Calculations on Heusler MnRh2Si with LDA yield a net magnetic moment of 1.11 μB per atom.